Crystal, Space group, Method, Calculated bandgap [eV]
Mg2BeB2C, P-6m2, r²SCAN, 0.00
As2CdZn2, I41/acd, HSE, 0.70